crystal  space group  system  theory  remark  result
LuNiGa5  P4/mmm  +4.5% biaxial strain in the (001) plane  HSE12s  -  DOS near E_F (about ±0.2 eV) 0.342 states/eV per atom; strain energy per atom 34.95 meV per atom; avg. in-plane stress (+ = tension) 6.695 GPa
CuGa2PS2  I-4m2  -  revTPSS  -  volume per atom 19.3 A^3/atom
HfSeTe  C2  -  rev-vdW-DF2  doubtful: it relaxed to a cell whose proportions differ from the given one's by over 8%  formation enthalpy -0.89 eV atom⁻¹
Y4CSn2  I4/mmm  -  SevenNet-l3i5 (machine-learned potential)  -  volume per atom 26.4 A^3/atom
WMoS3Se  -  freestanding sheet, uniaxial strain of +1% in the sheet plane, transverse to the shortest primitive vector  WC  doubtful  hole effective mass m_h* harmonically averaged over directions 3.042 m₀
intermetallic FePd8Cu2  C2/m  -2% equibiaxial strain in (001)  GGA-PBEsol  -  a 13.35 Å; cell parameter along the b axis 3.769 Å; c-axis lattice parameter 6.191 Å; mass density 11.50 g/cm^3; mean nearest-neighbor separation 2.610 Å; shortest Fe–neighbor distance in the first coordination shell 2.619 Å
cadmium bismuth sulfide CdBi2S4  R-3m  -  vdW-DF-C09  -  theoretical band gap 0.97 eV
gallium scandium nitride GaSc2N3  Cmcm  Cmcm ordered phase, 44% dissimilar pairs  GGA-PBEsol  -  theoretical band gap 1.05 eV
lead tin mercury telluride Pb3Sn2HgTe6  C2/m  -  GGA-PBEsol  -  DOS near E_F (about ±0.4 eV) 0.276 states/eV per atom; Hill-averaged shear modulus G_H 18.77 GPa; VRH Young's modulus 49.64 GPa; Hill-averaged Poisson ratio 0.322; longitudinal wave speed c_L in a polycrystal 2.986 km s⁻¹; aggregate shear-wave velocity V_S 1.530 km s⁻¹
intermetallic TiRuAl2  F-43m  +1.5% equibiaxial strain in (111)  ωB97X  -  theoretical band gap 4.38 eV
intermetallic Nb2Ru5Al  Pmmm  -  PET-OMat-S (machine-learned potential)  -  B_0 230 GPa
kotulskite (PdTe)  P63/mmc  +0.75% shear strain between [1-100] and [0001]  r²SCAN  -  mean nearest-neighbor separation 2.801 Å; shortest Te–neighbor distance in the first coordination shell 2.799 Å; d_max from Te to its first coordination shell 2.818 Å